We ran r²SCAN on Hf2ZrInN (P4/mmm, No. 123) and found that its elastic constant C11 is 283 GPa, its elastic constant C12 is 123 GPa, its elastic constant C13 is 88.2 GPa, its elastic constant C33 is 216 GPa, its elastic constant C44 is 37.1 GPa and its elastic constant C66 is 88.0 GPa.

We ran r²SCAN on Ti4N3 (Cmmm, No. 65) and found that its elastic constant C11 is 369 GPa, its elastic constant C12 is 189 GPa, its elastic constant C13 is 141 GPa, its elastic constant C22 is 425 GPa, its elastic constant C23 is 139 GPa and its elastic constant C33 is 433 GPa.

We ran r²SCAN+rVV10 on C12H8CdN2O5 (P-1, No. 2) and found that its elastic constant C45 is 0.0 GPa, its elastic constant C46 is -0.5 GPa and its elastic constant C56 is 0.1 GPa.

When Cs2Hg3Sn2S8 (P-1, No. 2) is calculated with r²SCAN+rVV10, the elastic constant C11 is 43.5 GPa, the elastic constant C12 is 15.1 GPa, the elastic constant C13 is 14.3 GPa, the elastic constant C22 is 31.4 GPa, the elastic constant C23 is 12.4 GPa and the elastic constant C33 is 33.7 GPa.

We ran r²SCAN on CaAuGe (Pnma, No. 62) and found that its elastic constant C11 is 101 GPa, its elastic constant C12 is 35.0 GPa, its elastic constant C13 is 44.1 GPa, its elastic constant C22 is 163 GPa, its elastic constant C23 is 64.9 GPa and its elastic constant C33 is 144 GPa.

We ran r²SCAN on Pd5Zn3 (Cmmm, No. 65) and found that its elastic constant C44 is 54.7 GPa, its elastic constant C55 is 85.8 GPa and its elastic constant C66 is 81.4 GPa.

When LiC2O2 (C2/m) is calculated with r²SCAN, the elastic constant C44 is 12.0 GPa, the elastic constant C55 is 27.6 GPa, the elastic constant C66 is 15.1 GPa, the elastic constant C15 is 43.9 GPa, the elastic constant C25 is 4.0 GPa and the elastic constant C35 is 6.0 GPa.

When La4Ga2Sn5 (P2/m, No. 10) is calculated with r²SCAN, the elastic constant C44 is 47.2 GPa, the elastic constant C55 is 37.0 GPa, the elastic constant C66 is 50.0 GPa, the elastic constant C15 is -5.5 GPa, the elastic constant C25 is 1.2 GPa and the elastic constant C35 is 0.9 GPa.

When PdCuAuIn (Pmmm, No. 47) is calculated with r²SCAN, the elastic constant C44 is 46.2 GPa, the elastic constant C55 is 40.4 GPa and the elastic constant C66 is 64.0 GPa.

We ran r²SCAN on Zn5Al3 (Cmmm) and found that its elastic constant C11 is 172 GPa, its elastic constant C12 is 45.6 GPa, its elastic constant C13 is 43.9 GPa, its elastic constant C22 is 175 GPa, its elastic constant C23 is 46.3 GPa and its elastic constant C33 is 177 GPa.

When Li2SO4·H2O (P2_1, No. 4) is calculated with r²SCAN, the elastic constant C11 is 58.0 GPa, the elastic constant C12 is 13.3 GPa, the elastic constant C13 is 22.1 GPa, the elastic constant C22 is 56.1 GPa, the elastic constant C23 is 17.4 GPa and the elastic constant C33 is 57.8 GPa.

We ran r²SCAN+U on Fe2InSnO6 (P1, No. 1) and found that its elastic constant C45 is -8.9 GPa, its elastic constant C46 is 6.9 GPa and its elastic constant C56 is -5.7 GPa.